DFT results

Σ9 (110)/(-7-78)[1-10] asymmetric tilt grain boundary in bcc Ta | r2SCAN (remark: may depend on the cell's size) | radius of the largest empty sphere, measured to the nearest atom center: 2.18 Å